Calculated properties

Calculations on monoclinic ordered TiSi0.5Ge1.5(0 0 1) (P2/c) (4.3 Å thick) with PET-MAD-S 1.6 (machine-learned potential) yield a surface energy σ of 1.54 J m⁻².